DFT results

With HSE06, we obtain for the (001) surface of LaCoO3 [Pnma] (8.1 Å film) (remark: doubtful) an electron affinity (EA) of 5.4 eV. Calculations on a slab model of the (100) surface of CsBi2F7 (about 7 Å thick, orientation given in the ordered crystal's axes, with chlorine in place of the outermost fluorine) with PBEsol yield an electron affinity (EA) of 3.8 eV.